We ran r²SCAN on Sc6AlGaN8 (C2) and found that its hole effective mass (harmonic mean over directions) is 0.476 m0.

When InAl4PSb4 (I-4) (pressure: 1 GPa) is calculated with r²SCAN, the hole effective mass (harmonic mean over directions) is 0.246 m0, the G_VRH is 33.54 GPa, the VRH-averaged elastic modulus E is 85.49 GPa, the C11 is 101.0 GPa and the C12 is 40.58 GPa.

We ran mTASK on C18H18Br2N2O2 (P-1) (pressure: 1 GPa) and found that its hole effective mass (harmonic mean over directions) is 3.310 m0.

We ran LDA on C12H32N2Se9 (C2) (remark: doubtful) and found that its hole effective mass (harmonic mean over directions) is 2.998 m0.